Simulation summary

[transition-state theory on optB88-vdW//r²SCAN+rVV10] bare Ru(0001), reaction Ru(tmm)(CO)3 → Ru(tmm)(CO)2* + CO* (Ru(tmm)(CO)3 = tricarbonyl(trimethylenemethane)ruthenium) at a full inhibitor layer of phenol (bound by phenol → C6H5O* + ½ H2; 2.5 per nm²), less one molecule per cell,, 1.57 nm² cell, gas at 10 Pa (remark: not checked against measurements; with estimated vibrations): Arrhenius Ea of the reaction from the adsorbed state at 250 °C = 0.32 eV, log10 of the rate constant from the adsorbed state in s⁻¹ at 250 °C = 10.0, log10 of the back-reaction rate constant in s⁻¹ at 250 °C = 11.5, log10 of the forward rate per site in s⁻¹ at 250 °C, ignoring the reverse reaction = 4.2
[transition-state theory on rev-vdW-DF2//r²SCAN+rVV10] bare (100) face of TiN, reaction RuO4 → RuO3* + O* at a full inhibitor layer of 1-octanethiol (bound by OctSH → C8H17S* + ½ H2; 5.6 per nm²), less one molecule per cell,, 1.78 nm² surface unit cell, gas-phase pressure of 10 Pa (remark: not checked against measurements; from a constrained structure, not a true saddle; the reference layer relaxed to a lower form; with estimated vibrations): Arrhenius Ea of the reaction from the adsorbed state at 250 °C = 1.20 eV, log10 of the rate constant from the adsorbed state in s⁻¹ at 250 °C = 1.7, log10 of the back-reaction rate constant in s⁻¹ at 250 °C = 8.1, log10 of the forward rate per site in s⁻¹ at 250 °C, ignoring the reverse reaction = 1.7
[transition-state theory on ωB97M-V//r²SCAN+rVV10] 4H-SiC(0001), with one OH on each top Si atom, reaction O-H* + Hf(MeCp)2Me(OMe) → O-Hf(MeCp)2(OMe)* + CH4 (Hf(MeCp)2Me(OMe) = methoxo(methyl)bis(methylcyclopentadienyl)hafnium), 0.98 nm² cell, gas at 10 Pa (remark: r2SCAN+rVV10 missed its lab check on sticking probabilities; on the hexagonally stacked one of this polytype's two terraces; the saddle may be that of another motion): Arrhenius Ea of the reaction from the adsorbed state at 250 °C = 1.35 eV, log10 of the rate constant from the adsorbed state in s⁻¹ at 250 °C = -2.6, log10 of the back-reaction rate constant in s⁻¹ at 250 °C = -6.3, log10 of the reactive sticking probability at 250 °C = -13.4
[transition-state theory on rev-vdW-DF2//r²SCAN+rVV10] amorphous SiO2 with 4.1 OH/nm², reaction O-H* + Ru(tmm)(CO)3 → O-Ru(CO)3(tmm·H)* (Ru(tmm)(CO)3 = tricarbonyl(trimethylenemethane)ruthenium) at a full inhibitor layer of (dimethylamino)dimethyl(3,3,3-trifluoropropyl)silane (bound by SiMe2(C2H4CF3)(NMe2) + H* → SiC5H10F3* + C2H7N; 2.1 per nm²), 1.45 nm² surface unit cell, gas-phase pressure of 10 Pa (remark: not checked against measurements; from a constrained structure, not a true saddle; one patch of a glass that a learned potential made; the slab has a lower form; with estimated vibrations): Arrhenius Ea of the reaction from the adsorbed state at 250 °C = 1.52 eV, log10 of the rate constant from the adsorbed state in s⁻¹ at 250 °C = -2.7, log10 of the back-reaction rate constant in s⁻¹ at 250 °C = 6.1, log10 of the forward rate per site in s⁻¹ at 250 °C, ignoring the reverse reaction = -12.0
[transition-state theory on rev-vdW-DF2//r²SCAN+rVV10] clean (111) facet of Cu, reaction Ru(tmm)(CO)3 → Ru(tmm)(CO)2* + CO* (Ru(tmm)(CO)3 = tricarbonyl(trimethylenemethane)ruthenium) at a full inhibitor layer of (dimethylamino)dimethyl(octyl)silane (bound by SiMe2(nOct)(NMe2) → SiC12H28N* + ½ H2; 1.3 per nm²), 1.48 nm² surface unit cell, gas-phase pressure of 10 Pa (remark: not checked against measurements; from a constrained structure, not a true saddle; the inhibitors move aside, over an unknown barrier; the top may be a constrained point on the way into the layer; with estimated vibrations): Arrhenius Ea of the reaction from the adsorbed state at 250 °C = 1.16 eV, log10 of the rate constant from the adsorbed state in s⁻¹ at 250 °C = 0.9, log10 of the back-reaction rate constant in s⁻¹ at 250 °C = 0.3, log10 of the forward rate per site in s⁻¹ at 250 °C, ignoring the reverse reaction = -8.6
[transition-state theory on rev-vdW-DF2//r²SCAN+rVV10] bare W(110), reaction [C4H9S]* + Hf(MeCp)2Me2 → Me* + [C4H9S]Hf(MeCp)2Me (Hf(MeCp)2Me2 = dimethylbis(methylcyclopentadienyl)hafnium) at a full inhibitor layer of butanethiol (bound by BuSH → C4H9S* + ½ H2; 6.1 per nm²), 1.48 nm² cell, gas at 10 Pa (remark: not checked against measurements; a structure isn't fully relaxed; an inhibitor lifts off the surface, over an unknown barrier; from a constrained structure, not a true saddle; with estimated vibrations): Arrhenius Ea of the reaction from the adsorbed state at 250 °C = 4.82 eV, log10 of the rate constant from the adsorbed state in s⁻¹ at 250 °C = -35.2, log10 of the reactive sticking probability at 250 °C = -50.4
[transition-state theory on r²SCAN+rVV10] chlorinated monoclinic HfO2(-111), with 2.3 terminal Cl and 6.9 bridging Cl per nm², reaction Ru(tmm)(CO)3 → Ru(tmm)(CO)2* + CO (Ru(tmm)(CO)3 = tricarbonyl(trimethylenemethane)ruthenium), 1.31 nm² cell, gas at 10 Pa (remark: this method missed its lab check on sticking probabilities; includes the strain of a crowded layer): Arrhenius Ea of the reaction from the adsorbed state at 250 °C = 1.88 eV, lg(A/s⁻¹) for the forward reaction of the adsorbed reactant, T = 250 °C = 14.1, log10 of the rate constant from the adsorbed state in s⁻¹ at 250 °C = -4.0, log10 of the back-reaction rate constant in s⁻¹ at 250 °C = 7.8, log10 of the reactive sticking probability at 250 °C = -17.1
[transition-state theory on HSE06-D3(BJ)//r²SCAN+rVV10] Si(100)(2×1) saturated with one OH/H pair per dimer (all OH on one side of the row), reaction Ru(dmbd)(CO)3 → Ru(dmbd)(CO)2* + CO (Ru(dmbd)(CO)3 = tricarbonyl(2,3-dimethylbutadiene)ruthenium), 1.18 nm² surface unit cell, gas-phase pressure of 10 Pa (remark: r2SCAN+rVV10 missed its lab check on sticking probabilities; with estimated vibrations): Arrhenius Ea of the reaction from the adsorbed state at 250 °C = 1.74 eV, log10 of the rate constant from the adsorbed state in s⁻¹ at 250 °C = -3.6, log10 of the back-reaction rate constant in s⁻¹ at 250 °C = 9.3, log10 of the reactive sticking probability at 250 °C = -15.8
[transition-state theory on r²SCAN+rVV10] a-Al2O3 with 7.2 F/nm², reaction Hf(NEtMe)4 → Hf(NEtMe)3* + NEtMe* (Hf(NEtMe)4 = tetrakis(ethylmethylamido)hafnium), 2.22 nm² surface unit cell, gas-phase pressure of 10 Pa (remark: this method missed its lab check on sticking probabilities; includes a rearrangement of the surface; one patch of a glass that a learned potential made; the slab has a lower form): Arrhenius Ea of the reaction from the adsorbed state at 250 °C = 0.88 eV, lg(A/s⁻¹) for the forward reaction of the adsorbed reactant, T = 250 °C = 12.7, log10 of the rate constant from the adsorbed state in s⁻¹ at 250 °C = 4.2